{"compound": "Nb2Pb", "space_group": "I4/mmm", "method": "RPA@r2SCAN", "E_f [eV/atom]": 0.04}
{"compound": "ScBiO3", "space_group": "C2/m", "method": "SevenNet-0+D3(BJ) (machine-learned potential)", "E_f [eV/atom]": -2.48}
{"compound": "MgZnSi", "space_group": "P-62m", "method": "HSE06", "E_f [eV/atom]": 0.08}
{"compound": "AuSbO2", "space_group": "P21/m", "method": "PBEsol", "E_f [eV/atom]": -0.76}
{"compound": "Ir4Se3SF4", "space_group": "R3m", "method": "r2SCAN+D3(BJ)", "E_f [eV/atom]": -0.88}
{"compound": "LiSnAs", "space_group": "P6_3mc", "method": "PET-MAD-S 1.6 (machine-learned potential)", "E_f [eV/atom]": -0.19}
{"compound": "YRu2Ga3", "space_group": "P6/mmm", "method": "PBEsol", "E_f [eV/atom]": -0.45}
{"compound": "Ca2La2IrRu3Sn4", "space_group": "Fmm2", "method": "r2SCAN+rVV10+SOC", "E_f [eV/atom]": -0.57}
{"compound": "In4SbPBi2", "space_group": "I-4", "method": "r2SCAN", "E_f [eV/atom]": -0.17}
{"compound": "Y2BC3", "space_group": "Imm2", "method": "vdW-DF-cx", "remark": "doubtful: it includes the strain energy of another functional's geometry", "E_f [eV/atom]": 0.00}
{"compound": "WNi2Cu", "space_group": "P4/mmm", "method": "RPA@r2SCAN", "E_f [eV/atom]": 0.04}
{"compound": "Ag3NbSeTe3", "space_group": "R3m", "method": "PBEsol", "E_f [eV/atom]": -0.16}
{"compound": "Pd4CuIn3", "space_group": "P4/mmm", "method": "MS1", "remark": "doubtful: it includes the strain energy of another functional's geometry", "E_f [eV/atom]": -0.45}
{"compound": "Hf3Bi", "space_group": "Pm-3n", "method": "PBEsol", "E_f [eV/atom]": -0.09}
{"compound": "LuAsTe", "space_group": "P4/nmm", "method": "PBEsol", "E_f [eV/atom]": -1.09}
{"compound": "Zn2NF (zinc nitride fluoride)", "space_group": "I4_1/amd", "method": "PET-MAD-S 1.6 (machine-learned potential)", "E_f [eV/atom]": -0.96}
{"compound": "ScAlN2", "space_group": "Pmmm", "method": "LAK", "remark": "doubtful: it includes the strain energy of another functional's geometry", "E_f [eV/atom]": -1.62}
{"compound": "Rb4NbO4", "space_group": "C2/m", "method": "PBEsol", "E_f [eV/atom]": -1.64}
{"compound": "Li3PSe4 (lithium tetraselenophosphate)", "space_group": "P-43m", "method": "LAK", "E_f [eV/atom]": -0.86}
{"compound": "Ta3MoV2C6", "space_group": "P4mm", "method": "PBEsol", "E_f [eV/atom]": -0.47}
{"compound": "Lu2Se3 (lutetium(III) selenide)", "space_group": "R-3c", "method": "r2SCAN", "E_f [eV/atom]": -2.07}
{"compound": "ZrNiCuAl", "space_group": "F-43m", "method": "PBEsol", "E_f [eV/atom]": -0.52}
{"compound": "TaTi2Mo3", "space_group": "P4/mmm", "method": "r2SCAN", "E_f [eV/atom]": -0.06}
{"compound": "ScY3Ag2", "space_group": "P4/mmm", "method": "HSE06", "remark": "doubtful: it includes the strain energy of another functional's geometry", "E_f [eV/atom]": -0.20}